Simulation summary

With DFT-r2SCAN, we obtain for BaHfO₆SrZr (F4̄3m) a net magnetic moment μ of 0.00 μB/atom.
With r²SCAN+U, we obtain for Cu₂MnNiO₄ (P2/m) a net magnetic moment μ of 0.00 μB/atom.
With DFT-r2SCAN, we obtain for Gd2GeB2O8 (P21/c) (remark: the magnetic order is undecided) a net magnetic moment μ of 0.00 μB/atom.
Calculations on FeLaRhSi₂ (P4/nmm) with DFT-r2SCAN yield a net magnetic moment μ of 0.00 μB/atom.